DFT results

At the DFT (LDA) level, InZnPO in Pmc2_1 shows a density of states N(E) averaged over approximately EF ± 0.4 eV of 0.108 states/eV per atom.
According to DFT (r2SCAN), Al replacing Sn (Al_{Sn}) in a sheet of SnWS4 (1 in 6) (remark: doubtful: the result may have an error that comes from the set-up or the analysis) has an average distance from the dopant site to its 6 nearest neighbors of 2.483 angstrom.
At the r2SCAN+D3(BJ)-ATM level, the (100) face of GaBaLiP2 in C2/m (10.8 Å film) shows an ionization potential (IP) of 3.3 eV.
At the DFT (PBEsol) level, the (110) face of Zn4Pt5Fe in P4/mmm (4.0 Å film) shows a density of states N(E) averaged over approximately EF ± 0.2 eV of 0.474 states/eV per atom, a spin polarization near the Fermi level of -24.93 % and a maximum site-projected spin moment of 3.111 Bohr magnetons.
At the DFT (r2SCAN) level, Sc3IrRhCu in C2/m shows an E_f of -0.8 eV per atom.
According to DFT (PBEsol), a neutral missing Mn atom (v_{Mn}) in a sheet of MnAsSe4 (36-atom cell) has a density of states N(E) averaged over approximately EF ± 0.4 eV of 0.470 states/eV per atom, a spin polarization near the Fermi level of 6.37 %, a total magnetization of the cell of 9.27 Bohr magnetons and a maximum site-projected spin moment of 2.480 Bohr magnetons.
According to r2SCAN+SOC, a neutral missing B atom (v_{B}) (8-fold site) in Rh3ScB4 in P6_3/m (32-atom cell, from the pure elements) (remark: doubtful: it includes the strain energy of another functional's geometry) has a ΔEf of 2.0 eV.
At the r2SCAN-L level, Ti4SiC2S in P-6m2 shows a density of states N(E) averaged over approximately EF ± 0.4 eV of 0.385 states/eV per atom.
At the DFT (r2SCAN) level, Sn2VTa5 in P-4m2 shows a density of states N(E) averaged over approximately EF ± 0.4 eV of 1.012 states/eV per atom.
According to DFT (r2SCAN), ordered Mg0.2Cd0.4Hg0.4S in Imm2 has a lattice parameter a of 4.148 angstrom, a b-axis lattice constant of 4.149 angstrom and a cell length c of 29.13 angstrom.
At the DFT (LDA) level, a neutral Zr vacancy (17-fold site) in Zr5Ge3O in P63/mcm (36-atom cell, from the pure elements) (remark: doubtful: it includes the strain energy of another functional's geometry) shows a ΔEf of 2.9 eV.
According to SOGGA, Sn replacing Sb (Sn_{Sb}) (3-fold site) in BaSb3 in C2/m (1 in 24) has a substitution energy of 0.0 eV.
At the DFT (r2SCAN) level, the (11-20) face of Pt2YbB in P6_222 (3.6 Å film) shows a surface formation energy of 1.6 J/m^2.
At the PET-OMat-S (machine-learned potential) level, Co4HgCu3S8 in R-3m shows an E_f of -0.3 eV per atom.
According to DFT (r2SCAN), the (100) surface of MgRh2Ni in I-4m2 (3.7 Å film) has a mean nearest-neighbour (NN) spacing of 2.499 angstrom, a slab thickness between the outermost nuclei of 2.860 angstrom and a minimum distance between any two atoms of 2.444 angstrom.
According to SCAN+rVV10, the (100) face of Rh2YB2C in I4/mmm (7.5 Å film) (remark: doubtful: it includes the strain energy of another functional's geometry) has a surface formation energy of 2.3 J/m^2.
At the PET-OMat-S (machine-learned potential) level, CrV2MoN4 in P3m1 (remark: without LO-TO splitting) shows a top zone-centre optical mode of 670 cm⁻¹.
At the hybrid DFT (HSE06) level, Zn6Sb3AsO12 in Pc (remark: doubtful) shows a reciprocal of the direction-averaged inverse hole effective mass of 5.076 mₑ.
At the DFT (r2SCAN) level, a neutral missing As atom (v_{As}) (next to 3 Al and 1 In) in Al2InAs3 in Cmc2_1 (36-atom cell) shows a total magnetization of the cell of 1 Bohr magnetons and a maximum site-projected spin moment of 0.103 Bohr magnetons.
At the DFT (r2SCAN) level, Y replacing La (Y_{La}) (site 2 of 3) in Rh3La7 in P6_3mc (1 in 28) shows a lattice parameter a of 10.09 angstrom, a cell length c of 6.603 angstrom, an average distance from the dopant site to its 2 nearest neighbors of 2.956 angstrom and a relative change in volume per atom of -0.473 %.
At the hybrid DFT (HSE06) level, ordered Hg0.75Cd0.25Se0.125S0.375Te0.5 in Pm shows a calculated VBM–CBM gap of 0.0 eV.
At the DFT (PBEsol) level, the (010) face of Y6PSe3S2 in C2/m (5.9 Å film) shows a surface formation energy of 1.1 J/m^2.
At the DFT (PBEsol) level, Ag replacing Ga (Ag_{Ga}) in zinc-blende GaSb in F-43m (12.5% Ag) (remark: doubtful) shows a total magnetization of the cell of 0.272 Bohr magnetons and a maximum site-projected spin moment of 0.026 Bohr magnetons.
At the hybrid DFT (HSE06) level, AgNaF2 in R-3m shows a calculated smallest valence-to-conduction band gap at the same k-point of 5.127 eV.
When undoped CdAg2GeS4 (orthorhombic, Pna2_1, Pna21) is measured, the band gap is 2.32 eV. According to hybrid DFT (HSE06), Pb replacing Ge (Pb_{Ge}) in CdAg2GeS4 in Pmn2_1 (1 in 4) has a calculated largest gap near EF of 1.329 eV and a calculated energy of the lowest unoccupied state relative to the highest occupied state of 1.329 eV.
At the DFT (LDA) level, PdTe2 in P-3m1 shows a density of states N(E) averaged over approximately EF ± 0.4 eV of 0.507 states/eV per atom.
According to HISS, an atomically thin sheet of WTe2 in P-6m2 (3 layers) (remark: doubtful) has an EA of 3.6 eV.
According to AM05, HfAgCuP2 in Cm has a density of states N(E) averaged over approximately EF ± 0.4 eV of 0.143 states/eV per atom.
According to DFT (r2SCAN), a neutral B interstitial in HfPdZn4 in P6/mmm (36-atom cell, from the pure elements) has a ΔEf of 1.0 eV.
According to WC, RhSrBaO3 in C2/m has a density of states N(E) averaged over approximately EF ± 0.4 eV of 0.439 states/eV per atom.
At the SOGGA level, a slab model of the (001) surface of Mn6MoTi5 (about 12 Å thick ({110} on the underlying cubic axes), with Hf for the outermost Ti) shows a net magnetic moment μ of 0.4 μB per atom.
At the DFT (PBEsol) level, ordered MoGe0.75Si1.25 in P4mm shows a density of states N(E) averaged over approximately EF ± 0.4 eV of 0.167 states/eV per atom.